Calculated properties

Task: estimate the HSE06 hybrid DFT result for Ti_Hf-H_i in monoclinic hafnium(IV) oxide (space group P2_1/c, No. 14) (net spin 0 μB at charge +1 and 1 μB at charge 0, in a metastable form at charge +1) (remark: the host also self-traps holes; such barriers missed their lab check, and real ones can be far lower).
Answer: classical capture barrier from the configuration-coordinate curves (hole capture at charge 0) 1.47 eV and Marcus capture barrier (hole capture at charge 0) 1.22 eV

Q: What does HSE06 hybrid DFT give for As_Si-As_Si in diamond cubic elemental silicon (net spin 0 μB at charge +2 and 1 μB at charge +1) (remark: the pair isn't bound at some charges; from an extrapolated curve; such barriers missed their lab check, and real ones can be far lower)?
A: The classical capture barrier from the configuration-coordinate curves (electron capture at charge +2) is 0.54 eV.

Task: estimate the DD-r2SCAN result for V_Si-F_i in 4H-carborundum (on the hexagonal site of Si, net spin 1 μB at charge 0 and 2 μB at charge -1) (remark: the spin is unsure; may be a broken-symmetry spin state; from an extrapolated curve; such barriers missed their lab check, and real ones can be far lower).
Answer: classical capture barrier from the configuration-coordinate curves (hole capture at charge -1) 1.66 eV

Task: estimate the HSE06 hybrid DFT result for Tc_Ti in rutile (titanium(IV) oxide) (net spin 0 μB at charge +3 and 1 μB at charge +2) (remark: depends on the cell's size; the host also self-traps holes; such barriers missed their lab check, and real ones can be far lower).
Answer: classical capture barrier from the configuration-coordinate curves (hole capture at charge +2) 0.01 eV and Marcus capture barrier (hole capture at charge +2) 0.01 eV

Task: estimate the HSE06 hybrid DFT result for Al-site vanadium in α-aluminum(III) oxide (space group R-3c, No. 167) (net spin 1 μB at charge +1 and 2 μB at charge 0) (remark: from an extrapolated curve; such barriers missed their lab check, and real ones can be far lower).
Answer: classical capture barrier from the configuration-coordinate curves (hole capture at charge 0) 0.52 eV

Q: What does r2SCAN meta-GGA give for Ge_Mg in rock-salt magnesium monoxide (net spin 0 μB at charge +2 and 1 μB at charge +1) (remark: one charge is never the lowest (negative U); from an extrapolated curve; such barriers missed their lab check, and real ones can be far lower)?
A: The classical capture barrier from the configuration-coordinate curves (electron capture at charge +2) is 0.01 eV, the Marcus capture barrier (electron capture at charge +2) is 0.00 eV and the Marcus capture barrier (hole capture at charge +1) is 0.38 eV.

Q: What does r2SCAN meta-GGA give for Sn on Ga's site next to a vacancy of Ga in InGaZnO4 (space group P2/m) (with its cations ordered, net spin 1 μB at charge +1 and 2 μB at charge 0, in a metastable form at charge +1) (remark: may be a broken-symmetry spin state; one charge is never the lowest (negative U); the spin is unsure; the carrier's state changes on the way, so the curve is extrapolated; one charge would lose its carrier to a band; from an extrapolated curve; such barriers missed their lab check, and real ones can be far lower)?
A: The classical capture barrier from the configuration-coordinate curves (electron capture at charge +1) is 1.57 eV and the Marcus capture barrier (electron capture at charge +1) is 1.52 eV.

Task: estimate the r2SCAN meta-GGA result for C on O's site in HfZrO4 (space group Pc) (on the O site with 2 Hf + 2 Zr neighbours at a mean 2.19 Å, net spin 0 μB at charge +4 and 1 μB at charge +3, in a metastable form at charge +4) (remark: it has rearranged away from the named sites; from an extrapolated curve; such barriers missed their lab check, and real ones can be far lower).
Answer: classical capture barrier from the configuration-coordinate curves (electron capture at charge +4) 0.59 eV

Q: What does DD-r2SCAN give for N_O-H_i in β-gallium sesquioxide (space group C2/m, No. 12) (on the O site with 3 Ga neighbours at a mean 1.87 Å, net spin 1 μB at charge +1 and 0 μB at charge 0, in a metastable form at charge +1) (remark: one charge is never the lowest (negative U); the host also self-traps holes; from an extrapolated curve; such barriers missed their lab check, and real ones can be far lower)?
A: The classical capture barrier from the configuration-coordinate curves (hole capture at charge 0) is 0.01 eV and the Marcus capture barrier (hole capture at charge 0) is 0.04 eV.

Task: estimate the r2SCAN meta-GGA result for P on Si's site next to P on Si's site in α-quartz SiO2 (space group P3221) (net spin 1 μB at charge +1 and 0 μB at charge 0) (remark: one charge is never the lowest (negative U); one vibration describes it poorly; from an extrapolated curve; such barriers missed their lab check, and real ones can be far lower).
Answer: classical capture barrier from the configuration-coordinate curves (electron capture at charge +1) 0.26 eV

Task: estimate the HSE06 hybrid DFT result for Au on Zr's site in monoclinic ZrO2 (space group P21/c) (net spin 1 μB at charge -2 and 0 μB at charge -3, in a metastable form at charge -3) (remark: such barriers missed their lab check, and real ones can be far lower).
Answer: classical capture barrier from the configuration-coordinate curves (electron capture at charge -2) 0.03 eV and Marcus capture barrier (electron capture at charge -2) 0.01 eV